Q: What does r²SCAN give for MnPt [P4/mmm, tetragonal]?
A: The E_form is -0.76 eV/atom.

Q: What does r²SCAN+rVV10 give for Mg2WSe5 [Pca2_1, orthorhombic]?
A: The magnetic moment is 0.00 μ_B/atom.

Task: estimate the BEEF-vdW result for Ti3Fe3N [Fd-3m].
Answer: E_form -0.68 eV/atom

Q: What does r²SCAN give for Zr3MoN6 [P2_1, monoclinic]?
A: The E_form is -1.33 eV/atom.

Task: estimate the r²SCAN result for Hf2Mo2N [Fd-3m, cubic].
Answer: crystallographic density Dx 12.08 g cm⁻³, formation energy ΔEcp relative to the most competing phases 102 meV/atom, E_coh per atom 6.53 eV/atom and DOS(EF) 0.38 per eV per atom

Q: What does r²SCAN give for the (02-21) facet of LaAl7V6O18 [R-3, rhombohedral] (remark: may be polar)?
A: The surface energy γ is 1.39 J/m².

Q: What does r²SCAN give for GeIrO4 [P2_1/c, monoclinic]?
A: The magnetic moment is 0.00 μ_B/atom.

Task: estimate the PET-MAD, harmonic, on a structure that the potential relaxed and DFT didn't result for CuGaAl2O5 [P2_1/m, monoclinic].
Answer: wavenumber of the lowest-lying q = 0 optical phonon computed with an ML potential (negative for an unstable mode) 34 1/cm, highest Γ-point phonon frequency without LO-TO splitting (machine-learning potential) 852 1/cm, MLIP-predicted frequency of the softest cell-doubling mode (negative for an unstable mode) 17 1/cm, largest imaginary phonon frequency from a machine-learning potential (given as negative, 0 if none) 0 1/cm, phonon ω_max (MLIP) 852 1/cm and first moment of the normalised phonon DOS from a machine-learned potential 428 1/cm

Task: estimate the r²SCAN result for the (102) facet of Pd2CuHg [P4/mmm, tetragonal].
Answer: WF 4.74 eV

Q: What does r²SCAN give for VW [Pm-3m, cubic]?
A: The E_form is -0.08 eV/atom.

Q: What does r²SCAN+rVV10 give for La2Th2Pu [I4/mmm]?
A: The theoretical VBM–CBM gap is 0.00 eV.

Task: estimate the r²SCAN result for SrIrO4 [Pbcn, orthorhombic].
Answer: mean atomic volume 15.1 A^3/atom

Q: What does r²SCAN+rVV10 give for RuO(NO3)2 [C2/m, monoclinic]?
A: The magnetic moment is 0.00 μ_B/atom.

Task: estimate the PBEsol+DMFT at 600 K with U = 5.5 eV and a fixed double counting result for K2NiP [Cmcm] (u: 5.5, double counting: fixed, kelvin: 600).
Answer: smaller of the magnetic-ion shares of the valence and conduction band edge states in DMFT, taken as 0 when no gap exists or a wide band sets it 0.00 %

Q: What does r²SCAN give for Ba3LaCuAs4 [P21/c]?
A: The crystallographic density Dx is 5.30 g cm⁻³, the formation energy ΔEcp relative to the most competing phases is 66 meV/atom and the E_coh per atom is 4.05 eV/atom.

Task: estimate the r²SCAN result for the (11-2) facet of ZrTi3CrMn3Fe4 [Pm, monoclinic].
Answer: surface energy γ 2.35 J/m²